SrMgZn, (001) film, about 8 Å thick (on the ordered crystal's own axes) by HSE06 hybrid DFT → electronic density of states near the Fermi level (within about 0.2 eV) 0.679 states/eV per atom
(0001) intermetallic Ru4Rh surface [P-3m1, No. 164], 21.3 Å thick layer by WC → electronic density of states near the Fermi level (within about 0.2 eV) 1.100 states/eV per atom
intermetallic LaAu2ZnAl2 [P-3m1, No. 164] by r2SCAN meta-GGA → electronic density of states near the Fermi level (within about 0.2 eV) 0.466 states/eV per atom
ScTaRuFe [F-43m], (110) surface, 6.6 Å film by DFT (PBEsol) → electronic density of states near the Fermi level (within about 0.2 eV) 1.020 states/eV per atom, spin polarisation of the electronic states near the Fermi level -32.28 %, largest local magnetic moment (spin contribution) 1.371 μB
(111) La6CSb2 surface [Fm-3m, No. 225], 17.3 Å thick layer by r2SCAN+D3(BJ) → electronic density of states near the Fermi level (within about 0.2 eV) 1.181 states/eV per atom
HgSbAs [P3m1, No. 156] by r2SCAN meta-GGA → electronic density of states near the Fermi level (within about 0.2 eV) 0.250 states/eV per atom, mean magnitude of the group velocity on the Fermi surface 8.031 10⁵ m/s
Ru2GeSn [P4/mmm, No. 123] by DFT (PBEsol) → electronic density of states near the Fermi level (within about 0.2 eV) 0.233 states/eV per atom, mean magnitude of the group velocity on the Fermi surface 5.802 10⁵ m/s
Ti3Nb [Amm2] by MS-PBEl → electronic density of states near the Fermi level (within about 0.2 eV) 1.597 states/eV per atom, mean magnitude of the group velocity on the Fermi surface 2.598 10⁵ m/s
(10-10) intermetallic IrCo4Pt surface [P-3m1, No. 164], 4.5 Å thick layer by DFT (PBEsol) → electronic density of states near the Fermi level (within about 0.2 eV) 1.280 states/eV per atom, spin polarisation of the electronic states near the Fermi level -46.76 %, largest local magnetic moment (spin contribution) 1.961 μB
ZrZn2Sb [I-4m2] by r2SCAN meta-GGA → electronic density of states near the Fermi level (within about 0.2 eV) 0.358 states/eV per atom, mean magnitude of the group velocity on the Fermi surface 5.331 10⁵ m/s
(010) intermetallic WRu6Al5 surface [Cmmm, No. 65], 6.3 Å thick layer by r2SCAN meta-GGA → electronic density of states near the Fermi level (within about 0.2 eV) 0.625 states/eV per atom
zirconium copper telluride Zr6CuTe2 [P-62m, No. 189], (10-10) slab, 19.7 Å thick layer by HSE06 hybrid DFT → electronic density of states near the Fermi level (within about 0.2 eV) 0.714 states/eV per atom
vanadium nickel germanide VNi2Ge, thin film exposing the (010) face, thickness ≈ 8 Å, indices referred to the ordered cell, Pd substituted for the outermost Ni by LDA (VWN) → electronic density of states near the Fermi level (within about 0.2 eV) 0.773 states/eV per atom
(110) intermetallic PtAg5 surface [P4/mmm, No. 123], 6.0 Å thick layer by HSE06 hybrid DFT (remark: doubtful) → electronic density of states near the Fermi level (within about 0.2 eV) 0.349 states/eV per atom
(110) intermetallic MoCo3Al2 surface [P4/mmm, No. 123], 5.8 Å thick layer by r2SCAN meta-GGA → electronic density of states near the Fermi level (within about 0.2 eV) 0.883 states/eV per atom
TaW4Mo [P21/m], (001) surface, 15.5 Å film by DFT (PBEsol) → electronic density of states near the Fermi level (within about 0.2 eV) 0.553 states/eV per atom